First-principles data

* GeC, sheet, two layers, turned 180°, C over Ge: HSE06 hybrid DFT IP 5.33 eV
* InAlSbAs (space group R3m): r2SCAN meta-GGA theoretical band gap 0.45 eV
* Ti$_{4}$AlInN$_{2}$ (space group P$\bar{6}$m2), 1 + 1 superlattice: PET-MAD-S 1.6 (machine-learned potential) mean atomic volume 13.8 Å^3/atom
* Cu4CoNiSn2 (space group Amm2), 1 + 1 superlattice: DFT (PBE) ρ$_{calc}$ 9.107 g/cm^3, mean nearest-neighbor separation 2.577 Å, cell length a 4.321 Å, cell length b 5.354 Å, c 9.603 Å, mean bond length at the Ni site for 12-fold coordination 2.691 Å
* osmium (Os) (space group P6$_{3}$/mmc): r2SCAN meta-GGA electronic density of states near the Fermi level (within about 0.4 eV) 0.583 states/eV per atom, ħω_p (directional average) 8.618 eV, free-carrier plasma energy in the ab plane 8.101 eV, Drude plasma energy ħω_p along the c axis 9.567 eV, (ρλ)_avg over directions 5.565 10⁻¹⁶ Ω m², ρλ figure of merit for basal-plane transport 6.475 10⁻¹⁶ Ω m²
* Cd2AsBr, free-standing 2D crystal, parallel bilayer, Cd-on-Br stacking: DFT-LDA theoretical band gap 0.00 eV
* ordered In$_{0.5}$Al$_{0.5}$As (space group Pmc2$_{1}$): r2SCAN meta-GGA theoretical band gap 1.23 eV
* Sn$_{4}$S$_{2}$SeTe (space group Pm): DFT (PBEsol) (remark: doubtful: the gap is so narrow that the bands may be inverted) conduction-band effective mass 0.19 m_e